- V4CoNi3Si4 (#25), 6 GPa: r2SCAN d_max from V to its first coordination shell 2.958 Å, change in cell volume -2.985 %
- NbV2P (Cmcm), -3% biaxial strain in the (001) plane: r2SCAN d_max from V to its first coordination shell 3.016 Å, lattice strain Δd/d_0 of the (001) planes 2.546 %
- Ta7V (#47), (100) plane strained biaxially by +1.6%: r2SCAN d_max from V to its first coordination shell 2.854 Å, lattice strain Δd/d_0 of the (100) planes -1.823 %
- Mo2WVSe5Te3 (#6), 4.5 GPa: r²SCAN+D3(BJ) d_max from V to its first coordination shell 2.645 Å, change in cell volume -8.048 %